Simulation summary

At the r²SCAN+rVV10 level, the tetragonal ordered Mg₀.₅Cd₀.₅Te(100) surface (space group P-4m2) (terminated by MgTe over CdTe, from the bulk band edges) shows an electron affinity of 3.7 eV.
According to r2SCAN, the (101) surface of tetragonal LaVO4 (space group I41/amd) (ending in La over 2 O, from the bulk band edges) has an electron affinity of 2.1 eV.